Calculated properties

Nb2 S10 Si1 (space group P2₁2₁2) | r2SCAN+rVV10 | elastic shear modulus: 11.2 GPa | elastic modulus (E): 27.7 GPa | Poisson's ratio ν: 0.24 | crystal density: 2.77 g cm⁻³ | bulk modulus −V(∂P/∂V): 13.3 GPa | Ranganathan–Ostoja-Starzewski anisotropy index: 3.3
Mn2 O7 P1 V1 (space group Cm) | r2SCAN+U | elastic shear modulus: 36.3 GPa | elastic modulus (E): 96.4 GPa | Poisson's ratio ν: 0.33 | crystal density: 3.81 g cm⁻³ | bulk modulus −V(∂P/∂V): 81.8 GPa | Ranganathan–Ostoja-Starzewski anisotropy index: 1.8
VP2 (space group C2/m) | DFT (r2SCAN) | elastic shear modulus: 130 GPa | elastic modulus (E): 308 GPa | Poisson's ratio ν: 0.18 | crystal density: 4.59 g cm⁻³ | bulk modulus −V(∂P/∂V): 159 GPa | Ranganathan–Ostoja-Starzewski anisotropy index: 0.24; vs experiment: density = 4.557 g/cm³ (X-ray)
FeAuSb4 (space group P2/m) | DFT (r2SCAN) | elastic shear modulus: 38.8 GPa | elastic modulus (E): 99.4 GPa | Poisson's ratio ν: 0.28 | crystal density: 8.62 g cm⁻³ | bulk modulus −V(∂P/∂V): 74.6 GPa | Ranganathan–Ostoja-Starzewski anisotropy index: 1.2
Ca1 La1 Pt10 (space group Pmmm) | DFT (r2SCAN) | elastic shear modulus: 77.3 GPa | elastic modulus (E): 204 GPa | Poisson's ratio ν: 0.32 | crystal density: 16 g cm⁻³ | bulk modulus −V(∂P/∂V): 189 GPa | Ranganathan–Ostoja-Starzewski anisotropy index: 0.15
Ir1 Li2 Si3 (space group P6₃/mmc) | DFT (r2SCAN) | elastic shear modulus: 77.4 GPa | elastic modulus (E): 192 GPa | Poisson's ratio ν: 0.24 | crystal density: 5.70 g cm⁻³ | bulk modulus −V(∂P/∂V): 121 GPa | Ranganathan–Ostoja-Starzewski anisotropy index: 0.21
B4 Sc1 W1 (space group P6/mmm) | DFT (r2SCAN) | elastic shear modulus: 224 GPa | elastic modulus (E): 522 GPa | Poisson's ratio ν: 0.17 | crystal density: 8.21 g cm⁻³ | bulk modulus −V(∂P/∂V): 261 GPa | Ranganathan–Ostoja-Starzewski anisotropy index: 0.12
P1 S3 Sc6 Se2 (space group C2/m) | DFT (r2SCAN) | elastic shear modulus: 57.4 GPa | elastic modulus (E): 143 GPa | Poisson's ratio ν: 0.25 | crystal density: 4.09 g cm⁻³ | bulk modulus −V(∂P/∂V): 94.4 GPa | Ranganathan–Ostoja-Starzewski anisotropy index: 0.64
Al1 C2 In1 Ta4 (space group P-6m2) | DFT (r2SCAN) | elastic shear modulus: 119 GPa | elastic modulus (E): 297 GPa | Poisson's ratio ν: 0.25 | crystal density: 12.4 g cm⁻³ | bulk modulus −V(∂P/∂V): 199 GPa | Ranganathan–Ostoja-Starzewski anisotropy index: 0.11
Pt2Cu3Au (space group P4/mmm) | DFT (r2SCAN) | elastic shear modulus: 58.2 GPa | elastic modulus (E): 159 GPa | Poisson's ratio ν: 0.36 | crystal density: 15.6 g cm⁻³ | bulk modulus −V(∂P/∂V): 192 GPa | Ranganathan–Ostoja-Starzewski anisotropy index: 1.6
Ir1 Pt1 Ru1 V1 (space group Pmmm) | DFT (r2SCAN) | elastic shear modulus: 202 GPa | elastic modulus (E): 500 GPa | Poisson's ratio ν: 0.24 | crystal density: 16.1 g cm⁻³ | bulk modulus −V(∂P/∂V): 314 GPa | Ranganathan–Ostoja-Starzewski anisotropy index: 0.36
Ga3 Ge1 Ir4 La2 (space group P-4m2) | DFT (r2SCAN) | elastic shear modulus: 37.2 GPa | elastic modulus (E): 103 GPa | Poisson's ratio ν: 0.38 | crystal density: 11.7 g cm⁻³ | bulk modulus −V(∂P/∂V): 148 GPa | Ranganathan–Ostoja-Starzewski anisotropy index: 0.04